Within hybrid DFT (HSE06), SnB4O7 [Pmn21] is found to have a calculated least direct gap of 5.45 eV.
Zr5Al3 (411) [I4/mcm] was studied in DFT (r2SCAN), where its surface energy equals 1.8 J/m2.
Within hybrid DFT (HSE06), NiPTe3 [C2/m] is found to have a calculated band gap of 0.8 eV.
Within the study of doping limits (r²SCAN+rVV10, against HSE06's band edges), Ag3Hg2In3Te8 [P-4] is found to have a n-type doping limit below the conduction-band bottom of 0.03 eV and a p-type doping limit above the valence-band top of 0.18 eV.
NbPdB (010) [Cmcm] was studied in RPA, on RPBE's structures, where its adsorption energy of CO in the RPA equals -0.82 eV.
A neutral iron monovacancy (V_{Fe}) in L21 Fe2TiGa was studied in DFT (r2SCAN), where its change of the net moment by a vacancy equals -2.49 μB.
Cu7Ag (014) [Pmmm] was studied in DFT (r2SCAN), where its surface energy equals 1.4 J/m2.
A neutral mercury monovacancy (V_{Hg}) in HgSnS3 [C2221] (Hg-rich chemical potentials) was studied in DFT (r2SCAN), where its formation energy equals 2.1 eV.
Within DFT (r2SCAN), Sr5Mn5O13 [P4/m] is found to have a magnetic moment of 0.0 μB/atom.
Within DFT (r2SCAN), Cu11Sb3 (011) [Amm2] is found to have an adsorption energy of H by r2SCAN of -0.509 eV.
hexagonal PuAl3 [P63/mmc] was studied in DFT (r2SCAN), where its formation energy equals -0.4 eV/atom. Experimentally, it has a formation enthalpy of -35.4 kcal/mol (298 K).
GaAlAsP (110) [I212121] was studied in r²SCAN+rVV10, where its surface energy equals 1.0 J/m2.
Ga2MoO6 [Pbcn] was studied in r²SCAN+rVV10, where its hole self-trapping energy equals 0.74 eV and its depth of the self-trapped hole's level equals 1.71 eV.
Within r²SCAN+rVV10, Mg3Pd4Sb [R-3m] is found to have a shear modulus of 41 GPa and a Young's modulus of 111 GPa.
Sc5O7 (101) [C2/m] was studied in DFT (r2SCAN), where its work function equals 2.7 eV.
TiGeSi [Cmcm] was studied in DFT (r2SCAN), where its volume equals 15 Å³/atom.